Calculated properties

Q: What does ωB97X-D3(BJ) give for the vapor-phase oxidative addition (OA) step RuCl₂(CO)₂ + CH₄ → RuH(CH₃)Cl₂(CO)₂?
A: The Hirshfeld charge on the Ru in the first reactant is 0.47 e, the C-H distance (reacting bond in the second reactant) is 1.10 Å, the C-H Mayer bond order (reacting bond in the second reactant) is 1.00 and the Hirshfeld charge on the C in the second reactant is -0.17 e.